First-principles data

When a Ne interstitial defect (Ne(i)) in niobium monophosphide in No. 109 is calculated with DFT (r2SCAN), the binding energy of one added Ne atom is -6.07 eV, the volume that one added Ne atom takes up is 13.2 Å³ and the change of the cell's net moment with one Ne atom added is 0.00 μB.